Calculated properties

La2CoPdC (P4/mmm) / DFT-PBEsol / density of states within about 0.4 eV of the Fermi level: 0.531 states/eV per atom / shear modulus (Hill average): 37.35 GPa / Young's modulus (Hill average): 100.2 GPa / elastic constant C11: 181.8 GPa / elastic constant C12: 63.39 GPa / elastic constant C13: 40.24 GPa
RbSnCl3 (P21/m), (100) surface, 22.0 Å film / PBEsol+D3 / ionization potential: 5.62 eV
Hf2V3Fe (P63/mmc) / DFT-PBEsol / density of states within about 0.4 eV of the Fermi level: 1.004 states/eV per atom / shear modulus (Hill average): 56.66 GPa / Young's modulus (Hill average): 153.6 GPa / elastic constant C11: 269.8 GPa / elastic constant C12: 122.7 GPa / elastic constant C13: 136.0 GPa
As2 Ga6 P1 Sb3 (Cm), neutral Ga vacancy (next to 2 As and 2 Sb), 36-site supercell / DFT-PBEsol (remark: doubtful) / net spin moment of the cell: 0.151 μB / largest spin moment on one atom: 0.017 μB
O8 Sn1 Zr3 (I4̄2m) / DFT-HSE06 (remark: doubtful: the cell and its end members may not have kept one structure) / energy of mixing from ZrO2 and SnO2 in the P42/nmc structure: -11.85 meV/atom
Al2 Co3 Cu2 (R3m), Ir incorporated on the Co sublattice (site 1 of 3), dopant: Ir, 16.7% / DFT-PBEsol / density of states within about 0.4 eV of the Fermi level: 0.852 states/eV per atom / spin polarisation near the Fermi level: -36.42 % / net spin moment of the cell: 6.838 μB / largest spin moment on one atom: 1.730 μB
Al6 Cu5 Ni1 (Cmmm), (010) face, 18.5 Å thick / r²SCAN+rVV10 / calculated band gap: 0.00 eV
Al1 Ba2 Mg3 (R3̄m) / AM05 / density of states within about 0.4 eV of the Fermi level: 0.798 states/eV per atom
As1 Rh1 Te1 (Pca2₁) / GW (G0W0@r²SCAN) / calculated smallest direct gap: 1.505 eV
Pd6Cu2Ge (P-62m), (10-10) surface, 6.3 Å film / HSE03 (remark: doubtful) / work function: 4.68 eV
FrCu3S2 (P-3m1), Mg substituting for Cu, 1 in 18 / DFT-PBEsol (remark: doubtful: the moment doesn't fit the electron count, so bands are partly filled on this k-mesh) / calculated widest gap near the Fermi level: 1.344 eV / calculated gap between filled and empty levels: 0.000 eV
Mo1 V8 (I4/mmm), (101) face, 11.3 Å thick / DFT-HSE06 (remark: doubtful: it includes the strain energy of another functional's geometry) / surface energy: 2.71 J/m2
Co3 Fe3 Ni1 (R3m), (112̄0) face, 3.7 Å thick / DFT-PBEsol / surface energy: 2.73 J/m2
In4Ga3AlAs8 (Pm), neutral In vacancy (site 3 of 4), 32-atom cell / r²SCAN+D3(BJ)-ATM / net spin moment of the cell: 0.926 μB / largest spin moment on one atom: 0.304 μB
Br6 Li2 Mn1 Tl1 (P1̄), (100) face, 10.4 Å thick / DFT-PBEsol (remark: doubtful: the cells may differ in a second way, such as a distortion that only some of them made, so their differences needn't come from the stated change) / ionization potential: 6.00 eV
Rh25 Zr2 (I4/mmm), middle pair / DFT (LDA) / density of states within about 0.4 eV of the Fermi level: 1.323 states/eV per atom